first saddle point along the reaction coordinate for Si–N cleavage by OH⁻ in water (SiCN modeled as a Si(CH2SiH3)(OH)2-NHSiH3 cluster), 3 further explicit waters, etchant at 1 mol/L, associative path; at this point: Si-O forms | ωB97M-V/SMD//B3LYP-D4 | Si–N(leaving group) Wiberg bond index 0.76 | IAO net charge q(Si) of the central atom 1.74 e | q_IAO(leaving N) -1.18 e | Wiberg index for the partially formed Si-O bond 0.19
2nd TS of Si-N scission in SiCN wet etching (etchant H3PO4, water solvent, cluster model Si(OH)3-NHSi(CH3)3), 3 further explicit waters, etchant at 1 mol/L, associative path; at this point: Si-N breaks and H transfer | ωB97M-V/SMD//B3LYP-D4 | Si–N(leaving group) Wiberg bond index 0.22 | IAO net charge q(Si) of the central atom 1.90 e | q_IAO(leaving N) -0.97 e
the first intermediate in the aqueous cleavage of the Si-N bond of Si(NHSiH3)3-NH2 (a cluster model of silicon nitride) by H3PO4 with H3O⁺, 3 further explicit waters, etchant at 1 mol/L, its parts already together, associative path; at this point: adduct | ωB97M-V/SMD//B3LYP-D4 | Si–N(leaving group) Wiberg bond index 0.41 | IAO net charge q(Si) of the central atom 1.70 e | q_IAO(leaving N) -0.76 e | Wiberg bond order (WBO) of the new silicon–oxygen bond 0.47
second transition state in the aqueous cleavage of the Si-N bond of Si(NHSiH3)2(NH2)-NH2 (a cluster model of silicon nitride) by F⁻, 3 further explicit waters, etchant at 1 mol/L, associative path; at this point: H transfer | ωB97M-V/SMD//B3LYP-D4 | Si–N(leaving group) Wiberg bond index 0.55 | IAO net charge q(Si) of the central atom 1.74 e | q_IAO(leaving N) -0.91 e
the second intermediate in the aqueous cleavage of the Si-N bond of Si(OH)3-NHCH3 (a cluster model of SiCN) by water (helped by H3PO4), 3 further explicit waters, etchant at 1 mol/L, associative path; at this point: adduct | ωB97M-V/SMD//B3LYP-D4 | Si–N(leaving group) Wiberg bond index 0.42 | IAO net charge q(Si) of the central atom 1.85 e | q_IAO(leaving N) -0.61 e
first-formed intermediate of the etch step in which aqueous HF2⁻ breaks the Si-N linkage of the silicon nitride model compound Si(NHSiH3)2(NH2)-NHSiH3, 3 further explicit waters, etchant at 1 mol/L, associative path; at this point: adduct | ωB97M-V/SMD//B3LYP-D4 | Si–N(leaving group) Wiberg bond index 0.75 | IAO net charge q(Si) of the central atom 1.74 e | q_IAO(leaving N) -1.18 e | Wiberg bond order (WBO) of the new silicon–fluorine bond 0.43
second TS of hydrolytic Si–N bond scission by H2O in aqueous Si(NH2)3-N(CH3)SiH3 (a molecular model of SiCN), 3 further explicit waters, in pure water, associative path; at this point: H transfer | ωB97M-V/SMD//B3LYP-D4 | Si–N(leaving group) Wiberg bond index 0.50 | IAO net charge q(Si) of the central atom 1.71 e | q_IAO(leaving N) -0.87 e
intermediate in the aqueous cleavage of the Si-N bond of Si(OH)3-NHSi(CH3)3 (a cluster model of SiCN) by water, 3 further explicit waters, in pure water, associative path; at this point: adduct | ωB97M-V/SMD//B3LYP-D4 | Si–N(leaving group) Wiberg bond index 0.42 | IAO net charge q(Si) of the central atom 1.85 e | q_IAO(leaving N) -0.91 e
second transition state in the aqueous cleavage of the Si-N bond of SiF-NH at a corner of the cage Si4(NH)6, whose other corners bear H (a cluster model of silicon nitride) by acid hydrolysis with H3O⁺, 3 further explicit waters, etchant at 1 mol/L, associative path; at this point: Si-N breaks and 3 H transfers | ωB97M-V/SMD//B3LYP-D4 | Si–N(leaving group) Wiberg bond index 0.20 | IAO net charge q(Si) of the central atom 1.86 e | q_IAO(leaving N) -0.99 e
first transition state for Si-N bond cleavage in the silicon nitride cluster model Si(NH2)2(OH)-NHSiH3 by H3PO4 in water, 3 further explicit waters, etchant at 1 mol/L, associative path; at this point: Si-O forms and 3 H transfers | ωB97M-V/SMD//B3LYP-D4 | Si–N(leaving group) Wiberg bond index 0.77 | IAO net charge q(Si) of the central atom 1.76 e | q_IAO(leaving N) -1.19 e | Wiberg index for the partially formed Si-O bond 0.36
the first intermediate in the aqueous cleavage of the Si-N bond of Si(NH2)3-NHCH3 (a cluster model of SiCN) by water (helped by H3PO4), 3 further explicit waters, etchant at 1 mol/L, associative path; at this point: adduct | ωB97M-V/SMD//B3LYP-D4 | Si–N(leaving group) Wiberg bond index 0.44 | IAO net charge q(Si) of the central atom 1.71 e | q_IAO(leaving N) -0.62 e | Wiberg bond order (WBO) of the new silicon–oxygen bond 0.42
initial intermediate in aqueous-phase Si–N bond breaking by HF2⁻ in the Si(NH2)3–N(CH3)SiH3 cluster model of SiCN, 3 further explicit waters, etchant at 1 mol/L, associative path; at this point: adduct | ωB97M-V/SMD//B3LYP-D4 | Si–N(leaving group) Wiberg bond index 0.72 | IAO net charge q(Si) of the central atom 1.75 e | q_IAO(leaving N) -1.01 e | Wiberg bond order (WBO) of the new silicon–fluorine bond 0.45
fifth transition state in the aqueous cleavage of the Si-N bond of Si(NH2)2(OH)-NHSiH3 (a cluster model of silicon nitride) by HF with acetic acid, 3 further explicit waters, etchant at 1 mol/L, its parts already together, associative path; at this point: Si-N breaks | ωB97M-V/SMD//B3LYP-D4 | Si–N(leaving group) Wiberg bond index 0.10 | IAO net charge q(Si) of the central atom 1.87 e | q_IAO(leaving N) -1.01 e
first intermediate in the aqueous cleavage of the Si-N bond of Si(OH)3-N(SiH3)2 (a cluster model of silicon nitride) by HO2⁻ (keeping its O-O bond), 3 further explicit waters, etchant at 1 mol/L, associative path; at this point: adduct | ωB97M-V/SMD//B3LYP-D4 | Si–N(leaving group) Wiberg bond index 0.67 | IAO net charge q(Si) of the central atom 1.81 e | q_IAO(leaving N) -1.33 e
third transition state in the aqueous cleavage of the Si-N bond of Si(NH2)3-NHSiH3 (a cluster model of silicon nitride) by HF with acetic acid, 3 further explicit waters, etchant at 1 mol/L, its parts already together, associative path; at this point: Si-N breaks | ωB97M-V/SMD//B3LYP-D4 | Si–N(leaving group) Wiberg bond index 0.04 | IAO net charge q(Si) of the central atom 1.88 e | q_IAO(leaving N) -1.03 e
fourth transition state in the aqueous cleavage of the Si-N bond of Si(NH2)F2-NH2 (a cluster model of silicon nitride) by acid hydrolysis with H3O⁺, 3 further explicit waters, etchant at 1 mol/L, associative path; at this point: Si-O forms | ωB97M-V/SMD//B3LYP-D4 | Si–N(leaving group) Wiberg bond index 0.49 | IAO net charge q(Si) of the central atom 1.93 e | q_IAO(leaving N) -0.76 e | Wiberg index for the partially formed Si-O bond 0.16
third transition state for H3PO4-assisted hydrolysis of the Si–N bond in the silicon nitride cluster model Si(NHSiH3)(NH2)2-NHSiH3 in aqueous solution, 3 further explicit waters, etchant at 1 mol/L, associative path; at this point: 2 H transfers | ωB97M-V/SMD//B3LYP-D4 | Si–N(leaving group) Wiberg bond index 0.79 | IAO net charge q(Si) of the central atom 1.73 e | q_IAO(leaving N) -1.19 e
the fourth transition state in the aqueous cleavage of the Si-N bond of SiF3-NH2 (a cluster model of silicon nitride) by OH⁻, 3 further explicit waters, etchant at 1 mol/L, associative path; at this point: H transfer | ωB97M-V/SMD//B3LYP-D4 | Si–N(leaving group) Wiberg bond index 0.42 | IAO net charge q(Si) of the central atom 1.98 e | q_IAO(leaving N) -0.78 e
third transition state in the aqueous cleavage of the Si-N bond of Si(NH2)3-N(SiH3)2 (a cluster model of silicon nitride) by HF with acetic acid, 3 further explicit waters, etchant at 1 mol/L, its parts already together, associative path; at this point: Si-O forms | ωB97M-V/SMD//B3LYP-D4 | Si–N(leaving group) Wiberg bond index 0.68 | IAO net charge q(Si) of the central atom 1.76 e | q_IAO(leaving N) -1.33 e | Wiberg index for the partially formed Si-O bond 0.12
fourth transition state in the aqueous cleavage of the Si-N bond of Si(NHSiH3)2F-NHSiH3 (a cluster model of silicon nitride) by HF with HCl, 3 further explicit waters, etchant at 1 mol/L, its parts already together, associative path; at this point: H transfer | ωB97M-V/SMD//B3LYP-D4 | Si–N(leaving group) Wiberg bond index 0.43 | IAO net charge q(Si) of the central atom 1.83 e | q_IAO(leaving N) -0.92 e
third intermediate in the aqueous cleavage of the Si-N bond of SiF3-N(SiH3)2 (a cluster model of silicon nitride) by water (helped by H3PO4), 3 further explicit waters, etchant at 1 mol/L, associative path; at this point: adduct | ωB97M-V/SMD//B3LYP-D4 | Si–N(leaving group) Wiberg bond index 0.45 | IAO net charge q(Si) of the central atom 2.00 e | q_IAO(leaving N) -1.11 e | Wiberg bond order (WBO) of the new silicon–oxygen bond 0.70
second intermediate in the aqueous cleavage of the Si-N bond of SiF3-NHSiH3 (a cluster model of silicon nitride) by HF2⁻ with NH4⁺, 3 further explicit waters, etchant at 1 mol/L, its parts already together, associative path; at this point: adduct | ωB97M-V/SMD//B3LYP-D4 | Si–N(leaving group) Wiberg bond index 0.57 | IAO net charge q(Si) of the central atom 2.05 e | q_IAO(leaving N) -1.00 e
the third transition state in the aqueous cleavage of the Si-N bond of Si(NH2)3-NHSiH3 (a cluster model of silicon nitride) by HF with H3O⁺, 3 further explicit waters, etchant at 1 mol/L, its parts already together, associative path; at this point: 2 H transfers | ωB97M-V/SMD//B3LYP-D4 | Si–N(leaving group) Wiberg bond index 0.69 | IAO net charge q(Si) of the central atom 1.76 e | q_IAO(leaving N) -1.19 e
second intermediate in the aqueous cleavage of the Si-N bond of Si(NH2)3-NHSiH3 (a cluster model of silicon nitride) by HF with H3PO4, 3 further explicit waters, etchant at 1 mol/L, its parts already together, associative path; at this point: adduct | ωB97M-V/SMD//B3LYP-D4 | Si–N(leaving group) Wiberg bond index 0.88 | IAO net charge q(Si) of the central atom 1.82 e | q_IAO(leaving N) -1.16 e | Wiberg bond order (WBO) of the new silicon–fluorine bond 0.50